Computed values

rev-vdW-DF2 predicts that HCOOH(ads) on Ir(111) precovered with cyclopentadienyl (Cp) groups at 1.9 per nm² (supercell area of 1.61 nm²) (remark: this method missed its lab check on clean surfaces; the layer has a lower arrangement that the search missed; the clean surface's cell may differ in width) has a coverage-induced change in adsorption energy from the clean surface (positive if weaker) of 0.14 eV.